First-principles data

Compound & Case & Functional & Remark & Lower limit of log10 of the uptake rate on Ru(0001) over that on HfO2 (150 °C) & Upper limit of log10 of the uptake rate on Ru(0001) over that on HfO2 (150 °C) \\
\hline
Ru(0001) (clean) vs. a-HfO2 (6.7 OH nm⁻²) & initial uptake of dimethylbis(methylcyclopentadienyl)hafnium with no inhibitor, precursor at 10 Pa & transition-state theory on r2SCAN+rVV10 (no better than guessing on published processes) & this method missed its lab check on sticking probabilities; first steps on ideal surfaces, not a film's selectivity; one patch of a glass that a learned potential made; the limits are for a further step that takes 1 s or no time; this approach missed its lab check on selectivity; uptake on HfO2 is rough; uptake on Ru(0001) may be too high & 0.0 & 1.5 \\